DFT results

| Crystal | Symmetry | Functional | Result |
|---|---|---|---|
| L12 TmAl3 | - | HSE06 | calculated bandgap energy 0.00 eV |
| HfSnSSe3 | P2/m, no. 10 | rev-vdW-DF2 | density of states within about 0.4 eV of the Fermi energy 0.303 states/eV per atom |